DFT results

[GGA-PBEsol] L21 ScAu2Al: thermal pressure coefficient at 300 K (PBEsol) = 6.28 MPa/K
[GGA-PBEsol] γ-titanium monoaluminide: thermal pressure coefficient at 300 K (PBEsol) = 3.36 MPa/K
[GGA-PBEsol] L12 LuAl3: thermal pressure coefficient at 300 K (PBEsol) = 3.46 MPa/K